{"formula": "LiMnF4", "sg": "P21/c", "case": "(110) surface plane, t_film = 8.5 Å", "xc": "WC", "magnetic moment [Bohr magnetons per atom]": 0.7}
{"formula": "Li6UO6", "sg": "R-3m", "case": "F substituting for O, 1 in 24", "xc": "DD-r2SCANH", "remark": "doubtful", "calculated max. energy gap near E_F [eV]": 4.272}
{"formula": "BaSr5S2Te2Se2", "sg": "Pm", "xc": "GLLB-SC", "remark": "doubtful", "m_e* [m0]": 0.41}
{"formula": "ordered WTe1.5S0.5", "sg": "Cm", "xc": "r2SCAN+rVV10", "directionally averaged hole effective mass (harmonic mean) [m0]": 1.356, "G_VRH [GPa]": 32.51, "modulus of elasticity (Hill average) [GPa]": 77.46, "energy of mixing ΔE_mix (reference states: WS2 and WTe2, both in space group P63/mmc) [meV/atom]": 34.36, "Poisson's ratio from the Hill-averaged bulk and shear moduli": 0.192}
{"formula": "TiFe6Sn6", "sg": "P6/mmm", "case": "Sb substituting for Sn (site 1 of 3), 1 in 18", "xc": "r2SCAN", "remark": "not the ground state", "near-Fermi-level density of states (DOS, window half-width ≈ 0.4 eV) [states/eV per atom]": 0.446, "spin polarization near the Fermi level [%]": -26.49, "total spin moment m_s of the cell [μB]": 46.28, "largest local magnetic moment (spin contribution) [μB]": 2.671}
{"formula": "Zr3S2Se4", "sg": "C2/m", "case": "atomically thin sheet, 2L", "xc": "vdW-DF", "ionization potential (IP) [eV]": 5.8}
{"formula": "Fe2Co4CGe2", "sg": "I4/mmm", "case": "(101) surface plane, t_film = 4.1 Å", "xc": "r2SCAN", "remark": "doubtful: it includes the strain energy of another functional's geometry", "surface energy σ [J m⁻²]": 1.1}
{"formula": "Mg2PdAu8", "sg": "C2/m", "xc": "HSE06", "remark": "doubtful: it includes the strain energy of another functional's geometry", "formation energy per atom [eV/atom]": -0.4}